DFT results

At the rev-vdW-DF2 level, the band of the Si-O stretch of O bonded to Hf and Si (mixed with the Hf-O stretch of O bonded to Hf and Si; one mode per cell) at the reacting site before the step Hf-O-H* + Hf(NMe2)4 → Hf-O-Hf(NMe2)3* + HNMe2 (earlier: HfCl4 binds at O-H and loses Cl as HCl, then H2O replaces the grafted group's Cl with OH, releasing HCl (three times)) on α-cristobalite SiO2(101) with a single-silanol density of 4.9 nm⁻² (cell area 1.6 nm²) (remark: not checked against measurements) shows an infrared intensity (per cell, field normal to the surface) of 350 km/mol.